Calculated properties

compound  space group  case  theory  surface energy σ [J m⁻²]
DyMn2Ge2(100)  I4/mmm  7.8 Å thick layer  PET-OMat-S (machine-learned potential)  1.60
Fe5Ir  P4/mmm  (110) surface, 7.9 Å film  r²SCAN  2.56